Simulation summary

Calculations on ZrO2 (polar orthorhombic, No. 29) doped with Y and V on 3.12% and 3.12% of the cation sites respectively (σ = 0, one Zr30YVO64 SQS supercell, coherent polarization reversal with polar/spacer layer exchange) with r2SCAN (remark: the same calculation in r2SCAN+rVV10 missed its lab check; real films switch at far lower fields) yield an intrinsic coercive field from the path's steepest slope (forward) of 7.3 MV/cm and an intrinsic coercive field from the path's steepest slope (backward) of 7.9 MV/cm.
Calculations on Zn-Ti co-doped wurtzite AlN with 8.33% Zn and 8.33% Ti on the cation sites ((0001) thin film, in-plane biaxial strain +1%, one Al40Zn4Ti4N48 quasirandom supercell, homogeneous ferroelectric switching along the path through the planar h-BN-like configuration) with r2SCAN (remark: the same calculation in r2SCAN+rVV10 missed its lab check; real films switch at far lower fields) yield an intrinsic coercive field from the path's steepest slope (forward) of 28.0 MV/cm and an intrinsic coercive field from the path's steepest slope (backward) of 27.2 MV/cm.
With r2SCAN, we obtain for ZrO2 (polar orthorhombic, No. 29) doped with Zn and W on 6.25% and 6.25% of the cation sites respectively (0 GPa, one Zr28Zn2W2O64 quasirandom supercell, spatially uniform +P to −P switching, cross-plane oxygen motion through Pbcm) (remark: the same calculation in r2SCAN+rVV10 missed its lab check; real films switch at far lower fields) an intrinsic coercive field from the path's steepest slope (forward) of 13.6 MV/cm and an intrinsic coercive field from the path's steepest slope (backward) of 12.7 MV/cm.
Calculations on polar orthorhombic (Pca21) HfO2 with Sc on 12.5% of the cation sites and compensating vacancies on 3.12% of the O sites ((001)-oriented film at -2% epitaxial strain, biaxial, one Hf28Sc4O62 special quasirandom structure, uniform switching through the Pbcm phase, oxygen ions passing through the cation planes) with LDA (remark: the same calculation in r2SCAN+rVV10 missed its lab check; includes an atom's hop to another site; real films switch at far lower fields) yield an intrinsic coercive field from the path's steepest slope (forward) of 18.3 MV/cm and an intrinsic coercive field from the path's steepest slope (backward) of 18.7 MV/cm.
Calculations on polar orthorhombic (Pca21) Hf0.5Zr0.5O2 with Ce on 12.5% of the cation sites ((001) film at -2% biaxial strain, one quasi-random Hf14Zr14Ce4O64 cell, uniform polarization reversal with the polar and spacer layers swapping roles) with LDA (remark: the same calculation in r2SCAN+rVV10 missed its lab check; real films switch at far lower fields) yield an intrinsic coercive field from the path's steepest slope (forward) of 8.4 MV/cm and an intrinsic coercive field from the path's steepest slope (backward) of 6.5 MV/cm.
Calculations on Hf0.5Zr0.5O2 (polar orthorhombic, No. 29) doped with Ba and Ta on 3.12% and 6.25% of the cation sites respectively (0 GPa, one Zr15Hf14Ta2BaO64 quasirandom supercell, spatially uniform +P to −P switching, cross-plane oxygen motion through Pbcm) with LDA (remark: the same calculation in r2SCAN+rVV10 missed its lab check; real films switch at far lower fields) yield an intrinsic coercive field from the path's steepest slope (forward) of 16.9 MV/cm and an intrinsic coercive field from the path's steepest slope (backward) of 17.0 MV/cm.
With LDA, we obtain for wurtzite-structure Al0.75Sc0.25N with 6.25% cation-site occupancy by zirconium and 2.08% charge-compensating metal-site vacancies ((0001) thin film, in-plane biaxial strain -3%, one Al32Sc12Zr3N48 quasirandom supercell, homogeneous ferroelectric switching along the path through the planar h-BN-like configuration) (remark: the same calculation in r2SCAN+rVV10 missed its lab check; real films switch at far lower fields) an intrinsic coercive field from the path's steepest slope (forward) of 29.1 MV/cm and an intrinsic coercive field from the path's steepest slope (backward) of 29.0 MV/cm.
With r2SCAN+rVV10, we obtain for ZrO2 (polar orthorhombic, No. 29) doped with Si and Ce on 3.12% and 3.12% of the cation sites respectively (0 GPa, one Zr30SiCeO64 quasirandom supercell, spatially uniform +P to −P switching, cross-plane oxygen motion through Pbcm) (remark: this method missed its lab check; real films switch at far lower fields) an intrinsic coercive field from the path's steepest slope (forward) of 14.7 MV/cm and an intrinsic coercive field from the path's steepest slope (backward) of 16.6 MV/cm.
Calculations on polar orthorhombic (Pca21) Hf0.5Zr0.5O2 with La on 12.5% of the cation sites and W on 6.25% of the cation sites (stress-free, one quasi-random Hf13Zr13La4W2O64 cell, uniform polarization reversal with oxygen crossing the cation planes, through Pbcm) with LDA (remark: the same calculation in r2SCAN+rVV10 missed its lab check; real films switch at far lower fields) yield an intrinsic coercive field from the path's steepest slope (forward) of 17.6 MV/cm and an intrinsic coercive field from the path's steepest slope (backward) of 20.0 MV/cm.
With PBEsol, we obtain for Sr-Hf co-doped wurtzite AlN with 4.17% Sr and 4.17% Hf on the cation sites (zero stress, one Al44Sr2Hf2N48 SQS supercell, coherent switching path through the planar layered-hexagonal structure) (remark: the same calculation in r2SCAN+rVV10 missed its lab check; real films switch at far lower fields) an intrinsic coercive field from the path's steepest slope (forward) of 25.1 MV/cm and an intrinsic coercive field from the path's steepest slope (backward) of 24.9 MV/cm.
With PBEsol, we obtain for wurtzite ZnO with In on 12.5% of the cation sites and compensating vacancies on 6.25% of the cation sites (stress-free, one quasi-random Zn39In6O48 cell, uniform polarization reversal through the layered hexagonal structure) (remark: the same calculation in r2SCAN+rVV10 missed its lab check; real films switch at far lower fields) an intrinsic coercive field from the path's steepest slope (forward) of 11.9 MV/cm and an intrinsic coercive field from the path's steepest slope (backward) of 8.1 MV/cm.
Calculations on Hf0.5Zr0.5O2 (polar orthorhombic, No. 29) doped with Ge and Ce on 6.25% and 6.25% of the cation sites respectively (zero pressure, single Hf14Zr14Ge2Ce2O64 SQS realization, uniform (no nucleation or domain walls) switching through the tetragonal phase) with LDA (remark: the same calculation in r2SCAN+rVV10 missed its lab check; probably an upper bound; real films switch at far lower fields) yield an intrinsic coercive field from the path's steepest slope (forward) of 10.9 MV/cm and an intrinsic coercive field from the path's steepest slope (backward) of 13.6 MV/cm.
Calculations on oxygen-deficient ferroelectric o-phase HfO2 (Pca2_1), uncompensated, O-site vacancy fraction 3.12% ((111) film, 0% biaxial strain, Hf32O62 supercell, uniform polarization reversal via the tetragonal phase) with LDA (remark: the same calculation in r2SCAN+rVV10 missed its lab check; real films switch at far lower fields) yield an intrinsic coercive field from the path's steepest slope (forward) of 19.4 MV/cm and an intrinsic coercive field from the path's steepest slope (backward) of 19.4 MV/cm.
With PBEsol, we obtain for polar orthorhombic (Pca21) ZrO2 with Zn on 3.12% of the cation sites and compensating vacancies on 1.56% of the O sites ((001) epitaxial film, biaxial strain of 0%, alloy modelled by one Zr31ZnO63 SQS, spatially uniform switching via a tetragonal structure) (remark: the same calculation in r2SCAN+rVV10 missed its lab check; real films switch at far lower fields) an intrinsic coercive field from the path's steepest slope (forward) of 8.2 MV/cm and an intrinsic coercive field from the path's steepest slope (backward) of 6.7 MV/cm.
Calculations on polar orthorhombic (Pca21) HfO2 with Pr on 12.5% of the cation sites and compensating vacancies on 3.12% of the O sites (0 GPa, one Hf28Pr4O62 quasirandom supercell, spatially uniform +P to −P switching, cross-plane oxygen motion through Pbcm) with r2SCAN (remark: the same calculation in r2SCAN+rVV10 missed its lab check; the polar phase is strongly distorted; includes an atom's hop to another site; real films switch at far lower fields) yield an intrinsic coercive field from the path's steepest slope (forward) of 16.8 MV/cm and an intrinsic coercive field from the path's steepest slope (backward) of 18.7 MV/cm.
Calculations on polar orthorhombic (Pca21) Hf0.5Zr0.5O2 with Sr on 3.12% of the cation sites and compensating vacancies on 1.56% of the O sites ((111) film at 0% biaxial strain, one quasi-random Zr16Hf15SrO63 cell, uniform polarization reversal through the tetragonal structure) with r2SCAN (remark: the same calculation in r2SCAN+rVV10 missed its lab check; real films switch at far lower fields) yield an intrinsic coercive field from the path's steepest slope (forward) of 11.3 MV/cm and an intrinsic coercive field from the path's steepest slope (backward) of 9.4 MV/cm.